{"compound": "fcc copper", "system": "Cr_Cu", "method": "RPBE", "remark": "the same calculation in PBEsol missed its lab check", "relaxation volume [Å3]": 3.5, "formation energy sensitivity to equibiaxial tensile strain in the (111) plane, ∂E_form/∂ε [meV/%]": -35, "strain derivative of the defect formation energy under uniaxial tension along [100] [meV/%]": -5}
{"compound": "gas-phase ion-pair formation e⁻ + SnMe3(vinyl) → SnMe3⁺ + C2H3⁻ + e⁻", "method": "ωB97M-V//ωB97X-D3(BJ)", "remark": "not checked against measurements", "thermodynamic threshold (T = 0 K) [eV]": 8.92}
{"compound": "gaseous C2F3I⁻", "system": "doublet, anion of: trifluoroiodoethylene", "method": "ωB97X-D3(BJ)", "minimum Hirshfeld charge on a single F atom [e]": -0.12, "maximum Hirshfeld atomic charge q_max(F) [e]": -0.10, "minimum Hirshfeld charge on a single C atom [e]": -0.16, "maximum Hirshfeld atomic charge q_max(C) [e]": 0.01, "Hirshfeld atomic charge of I [e]": -0.51, "lowest Hirshfeld spin population on a single F atom": -0.01}
{"compound": "Si(100)-2×1:H, with a single H on every dimer atom", "system": "reaction Si-H* + EtOH → Si-OEt* + H2 (EtOH = ethanol), lateral cell area: 1.18 nm²", "method": "ωB97M-V//r2SCAN+rVV10", "remark": "not checked against measurements", "ΔE, separated reactants → adsorbed products [eV]": -0.87, "overall reaction energy, separated reactants to separated products [eV]": -0.79, "byproduct desorption energy, E_des [eV]": 0.08}
{"compound": "gaseous ZnEt(SH)", "system": "name: ethyl(sulfanyl)zinc", "method": "binary-encounter-Bethe (BEB) theory on Hartree-Fock orbitals with an ωB97M-V threshold", "remark": "not checked against measurements", "electron collisional ionisation rate coefficient in a Maxwellian plasma with kT_e = 2 eV [m³/s]": 4.2e-16, "electron collisional ionisation rate coefficient in a Maxwellian plasma with kT_e = 3 eV [m³/s]": 3.2e-15, "electron collisional ionisation rate coefficient in a Maxwellian plasma with kT_e = 5 eV [m³/s]": 1.9e-14, "electron collisional ionisation rate coefficient in a Maxwellian plasma with kT_e = 10 eV [m³/s]": 9.2e-14}
{"compound": "amorphous ternary oxide containing gallium and zinc in a mole ratio of 1 to 2", "system": "Zn atom (bonded to 5 O; 3.07 Å from the defect) at interstitial H (charge -1; as a hydroxyl; nearest metals Zn at 2.4 Å, Ga at 2.5 Å, Zn at 2.5 Å, Zn at 2.5 Å and Ga at 3.0 Å)", "method": "HSE06 on r2SCAN geometries", "remark": "such values missed their lab check; a learned potential made the glass; metals trap two of the electrons, and in HSE06 such forms are almost never as stable as charge +1", "⁶⁷Zn NQCC (C_Q) [MHz]": 10.6}
{"compound": "amorphous SiO2 with 4.1 OH per nm²", "system": "reaction Ru(tmm)(CO)3 → Ru(tmm)(CO)2* + CO (Ru(tmm)(CO)3 = tricarbonyl(trimethylenemethane)ruthenium), 1.45 nm² cell", "method": "optB88-vdW//r2SCAN+rVV10", "remark": "r2SCAN+rVV10 missed its lab check on barriers; one patch of a glass that a learned potential made; the saddle may be that of another motion; the slab has a lower form", "ETS − E(separated reactants) [eV]": 0.71}
{"compound": "the gas-phase ion-pair formation e⁻ + Ir(chd) → Ir⁻ + chd⁺ + e⁻", "system": "chd: 1,3-cyclohexadiene", "method": "PBE0-D3(BJ)//ωB97X-D3(BJ)", "remark": "not checked against measurements", "thermodynamic threshold (T = 0 K) [eV]": 8.75}
{"compound": "scandium-doped wurtzite GaN, 33.3% of cation sites, column-ordered along the c direction", "system": "monodomain state, Ga32Sc16N48 cell at its equilibrium lattice parameters", "method": "r2SCAN+rVV10", "clamped-ion e33 [C m⁻²]": -0.86, "internal-strain part of the piezoelectric stress constant e33 [C m⁻²]": 2.45, "clamped-ion elastic constant C33 [GPa]": 359}
{"compound": "bare amorphous InGaZnO4", "system": "etch step CF4(g) → CF3 (on 1 O) + F (on 1 Ga and 1 Zn) (CF4 breaking its C-F bond), 1.16 nm² cell", "method": "rev-vdW-DF2//r2SCAN+rVV10", "remark": "not checked against measurements; one patch of a glass that a learned potential made", "reactant adsorption energy (negative if bound) [eV]": -0.27, "energy change on forming the product from the separated reactants [eV]": -1.41}
{"compound": "the second transition state in the aqueous oxidation of the Si-Si bond of SiH2(OH)-SiF3 (a cluster model of silicon) by HO2⁻", "system": "3 further explicit waters, etchant at 1 mol/L, multistep oxidation; at this point: Si-O forms, Si-Si breaks, O-O breaks and 3 H transfers", "method": "ωB97M-V/SMD//B3LYP-D4", "Si-Si Wiberg bond order (bond to the leaving group)": 0.63, "IAO atomic charge at the Si centre [e]": 0.77, "IAO partial charge of the leaving silicon atom [e]": 1.73, "bond order (Wiberg) of the nascent Si–O bond": 0.18}
{"compound": "amorphous Al2O3 surface at a coverage of 7.2 F atoms per nm²", "system": "Cl atom (bonded to Al, and to Al of the surface) of intact adsorbed AlMe2Cl, 0.90 nm⁻² coverage", "method": "HSE06 ΔSCF on r2SCAN+rVV10 geometries", "remark": "not checked against measurements; one small patch, and a learned potential made the glass; the surface is metastable, as it has a lower form; a bond of the surface opens", "core-level Cl 2p3/2 binding-energy shift (relative to Cl bonded to Al in gaseous AlMe2Cl) [eV]": 0.53}
{"compound": "cubic boron monoarsenide", "space_group": "F-43m", "system": "Al_B, electrically neutral, 1x10^20 defects/cc", "method": "PBEsol (partly with r2SCAN force constants) + T-matrix and Boltzmann transport", "remark": "the same calculation in r2SCAN missed its lab check", "reduction in lattice thermal conductivity at 300 K [%]": 85, "additional thermal resistivity at 300 K [m K/kW]": 4.6}
{"compound": "reaction AlCl2* + NiCl2* → AlCl3* + NiCl* on the Al/Ni-terminated NiAl(110) surface", "method": "harmonic transition-state theory on optB88-vdW//rev-vdW-DF2", "remark": "the same calculation in rev-vdW-DF2 missed its lab check on barriers; the saddle is only one stage's, and another may be higher; DFT didn't follow the whole path", "log10 of the forward rate constant in s⁻¹ at 200 °C, per site at unit coverages": 9.5, "log10 of the forward rate constant in s⁻¹ at 300 °C, per site at unit coverages": 9.9, "log10 of the forward rate constant in s⁻¹ at 400 °C, per site at unit coverages": 10.2, "log10(k_rev/s⁻¹) at 300 °C, per site at unit coverages": 8.8}
{"compound": "silicon vacancy on the silicon-terminated (011) face of IrSi in the MnP structure", "system": "ideal bulk truncation, energetically most favorable termination", "method": "RPBE + transition-state theory with r2SCAN vibrations", "remark": "the same calculation in r2SCAN missed its lab check on pure metals' adatoms; the perfect crystal would probably distort at 0 K; the crystal distorts easily, so it may depend on the cell; may not be converged with the cell's size", "log10 of the surface diffusion coefficient for mass transport times layer thickness, δD_s in cm³/s, at 100 °C across [100] for the stoichiometric crystal": -41.7, "log10 of the surface diffusion coefficient for mass transport times layer thickness, δD_s in cm³/s, at 300 °C across [100] for the stoichiometric crystal": -30.5, "log10 of the surface diffusion coefficient for mass transport times layer thickness, δD_s in cm³/s, at 400 °C across [100] for the stoichiometric crystal": -27.4}
{"compound": "SiH(SiH3)2-SiH3 + H2O (aqueous Si–Si cleavage assisted by H2NCH2CH2NH2, Si cluster model)", "system": "associative pathway, 3 additional explicit waters, etchant concentration 1 mol/L", "method": "ωB97M-V/C-PCM//B3LYP-D4", "remark": "this method missed its lab check", "free energy of the product complex with respect to the isolated reactants at 25 °C [kJ/mol]": -28.0}
{"compound": "acid dissociation [RuO(O2)(OH)2(H2O)] ⇌ [RuO(O2)(OH)3]⁻ + H⁺ in water", "system": "ligand, in any protonation state: peroxide", "method": "PBE0-D3(BJ)/SMD//B3LYP-D4 with no outer waters and a literature proton hydration energy", "remark": "the same calculation in ωB97M-V/SMD missed its lab check; the method's mean absolute error on like measurements is 4.1 log units; a ligand is largely a radical, so the oxidation state is only formal", "pKa (25 °C)": 3.2}
{"compound": "Ir(111) (clean surface)", "system": "O atom (in Cl3OW; bonded to W, and to Ir of the surface) of reacted WOCl4 (split into Cl3OW (on Ir) and Cl (on Ir)), 0.98 nm⁻² coverage", "method": "RPBE ΔSCF on r2SCAN+rVV10 geometries", "remark": "its lab check passed, but had no case like this; other products may be lower", "BE(O 1s) relative to the Fermi edge with single-line experimental calibration [eV]": 530.33}
{"compound": "amorphous ternary oxide containing indium and gallium in a mole ratio of 1 to 2", "system": "O atom (bonded to 3 Ga at 1.84 to 1.98 Å), no defects, quench #1", "method": "r²SCAN", "remark": "such values missed their lab check; a learned potential made the glass", "nuclear quadrupole coupling constant C_Q of ¹⁷O [MHz]": 3.96, "asymmetry parameter η of the electric field gradient tensor": 0.80}
{"compound": "hydroxylated m-ZrO2(-111) slab carrying 4.5 bridging OH per nm²", "system": "inhibitor layer of acetic acid (bound by AcOH + OH* → C2H3O2* + H2O), lateral cell area: 1.33 nm²", "method": "r2SCAN+rVV10", "remark": "this method missed its lab check on layers' densities and losses", "number of molecules per unit area at saturation (until sites run out or further molecules gain over 1.0 eV less than the first) [molecules per nm²]": 4.5}
{"compound": "amorphous Ga-Zn oxide (Ga:Zn = 5:1)", "system": "Ga atom (neighbours O at 1.83, 1.84, 1.86 and 1.87 Å; H at 2.14 Å; nearest metal Ga at 3.20 Å; 2.14 Å from the defect) at interstitial H (charge 0; as H on metal; nearest metals Ga at 2.0 Å, Ga at 2.1 Å, Ga at 2.3 Å, Ga at 2.5 Å and Ga at 3.0 Å)", "method": "HSE06 on r2SCAN geometries", "remark": "a learned potential made the glass; this form is never the stable one in HSE06", "s contribution to the local spin moment in the PAW sphere [electrons]": -0.005, "p spin population ρp inside the atom's PAW sphere [electrons]": -0.006, "local d spin magnetization in the PAW sphere [electrons]": 0.004}
{"compound": "single P dopant replacing a host atom 3.7 Å under the Rh(100) surface", "method": "RPBE on rescaled rev-vdW-DF2 geometries", "remark": "the same calculation in rev-vdW-DF2 missed its lab check on pure metals", "ΔE for host + PH3(g) → host with P in place of one Rh + 3/2 H2(g) + Rh(s) [eV]": 0.11}
{"compound": "tetragonal P4mm BaTiO3(001) ferroelectric capacitor with Ag(001) electrodes under short-circuit boundary conditions", "system": "16 cation planes from TiO2 at the bottom to BaO at the top, Ag (fcc) strained to the film's in-plane cell, sharp-interface monodomain model, P directed bottom to top after flipping spontaneously", "method": "PBEsol on r2SCAN+rVV10 geometries", "remark": "the same calculation in HSE06 missed its lab check; carriers spilled into the film in r2SCAN+rVV10, so barriers and fields reflect a pinned band edge, not the interface", "φBn at the interface where P points from the electrode into the film [eV]": -0.13, "electron barrier height for polarization directed toward the interface [eV]": -0.10, "p-type Schottky barrier with polarisation pointing away from the interface [eV]": 1.95, "hole Schottky barrier height with polarization pointing toward the interface [eV]": 1.92}
{"compound": "bare Ru(0001) slab", "system": "methoxo(methyl)bis(methylcyclopentadienyl)hafnium adsorbed on a full inhibitor layer of butanal (bound by butanal → C4H7O* + ½ H2; 3.8 per nm²), less one molecule per cell,, lateral cell area: 1.57 nm²", "method": "optB88-vdW//r2SCAN+rVV10", "remark": "not checked against measurements", "molecular E_ads, negative for exothermic adsorption [eV]": -1.27}
{"compound": "isolated neutral Ge–Lu atom pair", "system": "lowest electronic state found, unrestricted calculation", "method": "scalar-relativistic r2SCAN", "⟨S²⟩ value at R = 0.8 Å": 0.75, "⟨S²⟩ value at R = 0.9 Å": 0.75, "⟨S²⟩ value at R = 1 Å": 0.75, "⟨S²⟩ value at R = 1.1 Å": 0.76, "⟨S²⟩ value at R = 1.2 Å": 0.76, "⟨S²⟩ value at R = 1.3 Å": 0.76}
{"compound": "H⁻ + CHF2OCH2⁺ ion-pair channel of gas-phase CHF2OCH3 under electron impact", "system": "parent molecule: difluoromethyl methyl ether", "method": "r2SCAN-D4//ωB97X-D3(BJ)", "remark": "not checked against measurements", "thermodynamic threshold (T = 0 K) [eV]": 11.26}
{"compound": "N2H4* + F* → NH2NH* + HF* on Mo(110) predosed to 7.1 F per nm²", "system": "simulation cell of 1.12 nm² in the surface plane", "method": "harmonic transition-state theory on rev-vdW-DF2", "remark": "this method missed its lab check on clean surfaces' barriers; the layer rearranges into a higher form than its reference, and a lower one may exist", "log10 of the forward rate constant in s⁻¹ at 200 °C, per site at unit coverages": 5.5, "log10 of the forward rate constant in s⁻¹ at 300 °C, per site at unit coverages": 6.8, "log10 of the forward rate constant in s⁻¹ at 400 °C, per site at unit coverages": 7.7}
{"compound": "amorphous In-Ga-Zn oxide (In:Ga:Zn = 2:1:2)", "system": "O atom (bonded to 3 In at 2.08 to 2.11 Å), defect-free, quenched sample 2", "method": "LAK on r2SCAN geometries", "remark": "such values missed their lab check; a learned potential made the glass; the sign means little, as η is near 1", "nuclear quadrupole coupling constant C_Q of ¹⁷O [MHz]": -3.52}
{"compound": "gas-phase reaction SI → S + I", "method": "CCSD(T)//PBE0-D3(BJ)", "remark": "not checked against measurements; spin-orbit coupling is treated only roughly", "BDE_298 [kJ/mol]": 204.6}
{"compound": "Sb single atom on free-standing 1L 1T-PtSe2 with one V_Pt", "system": "adsorbed from above, 47-atom sheet supercell", "method": "r2SCAN+rVV10", "E_HOMO − E_vac (atom side) [eV]": -5.00, "lowest unoccupied eigenvalue aligned to the electrostatic vacuum potential on the atom's side [eV]": -4.73}
{"compound": "Al0.25Ga0.75N(0001)–Al2O3 interface structure", "system": "Al atom (bonded to 4 O at 1.73 to 1.80 Å; 4.6 Å into the amorphous Al2O3 from the interface at the Ga face (0001) of Al0.25Ga0.75N) in a stack", "method": "HSE06 ΔSCF", "remark": "atoms' shifts narrowly missed their lab check; one small model of the interface; the glass has partly ordered; the frozen core made Al's shifts 12% off in test molecules; includes this model's interface dipole", "Al 2p chemical shift from the average binding energy in the bulk-like region of the Al0.25Ga0.75N [eV]": 1.24}
{"compound": "SiHF_ads → SiF_ads + H_ads on silicon-terminated tetragonal WSi2(112)", "method": "harmonic transition-state theory on optB88-vdW//rev-vdW-DF2", "remark": "the same calculation in rev-vdW-DF2 missed its lab check on barriers; the surface itself rearranges; the barrier may be too low, as DFT didn't follow the whole path", "log10 of the forward rate coefficient in s⁻¹ at 200 °C": 5.8, "log10 of the forward rate coefficient in s⁻¹ at 300 °C": 7.0, "log10 of the forward rate coefficient in s⁻¹ at 400 °C": 7.8, "log10(k_rev/s⁻¹) at 300 °C, per site at unit coverages": 6.8}